Computed values

At the GGA-PBEsol level, a (001)-oriented α-Fe surface (11.2 Å thick film) shows a net spin moment of 2.38 μ_B/atom. At the PET-OMat-S (machine-learned potential) level, Mg4PdZn [C2/m] shows a modulus of rigidity (Hill average) of 25.25 GPa and a VRH Young's modulus of 64.81 GPa. According to GGA-PBEsol, a 2D slab of BiSb3SeTe5 has an electron affinity of 4.40 eV. At the GGA-PBE level, the (001) surface of rock-salt SrS [Fm-3m] (14.8 Å film) (remark: doubtful: it includes the strain energy of another functional's geometry) shows a γ_surf of 0.35 J m⁻².